Simulation summary

At the PET-OMat-S (machine-learned potential) level, Ga7NP6 (space group R3m) shows a shear modulus (Hill average) of 47.55 GPa, a Young's modulus (Hill average) of 119.0 GPa, an elastic constant C11 of 146.1 GPa, an elastic constant C12 of 51.58 GPa, an elastic constant C13 of 37.60 GPa and an elastic constant C33 of 174.2 GPa.
At the DFT (PBEsol) level, SnSi₄C (space group Imm2, no. 44) (at 12 GPa) shows a volume of 16.6 Å³ per atom.
According to HSE06 hybrid DFT, MgLaAlPb2 (space group P3m1) has a density of states within about 0.2 eV of the Fermi level of 0.125 states/eV per atom.
According to PBEsol0, ScSeF (space group C2/m, no. 12) has a calculated smallest direct gap of 3.264 eV.